Calculated properties

[r²SCAN+rVV10] MoGa6Al7Sb6As7S (space group R3): enthalpy of formation = -0.27 eV per atom
[r²SCAN+rVV10] Cd2SCl2 (space group P-3m1): enthalpy of formation = -1.15 eV per atom
[rev-vdW-DF2] PdPt2RhSe4I2F2 (space group Pm): enthalpy of formation = -0.57 eV per atom
[r²SCAN] Rh2AlGe (space group P4/mmm): enthalpy of formation = -0.68 eV per atom
[r²SCAN+rVV10] MgCdTe2 (space group R-3m): enthalpy of formation = -0.68 eV per atom
[r²SCAN] Nb4AlSb2 (space group I4/mcm): enthalpy of formation = -0.40 eV per atom
[r²SCAN] Nb24O25 (space group P4/mmm): enthalpy of formation = -2.21 eV per atom
[r²SCAN] Ni2IrGe3 (space group Cmmm): enthalpy of formation = -0.22 eV per atom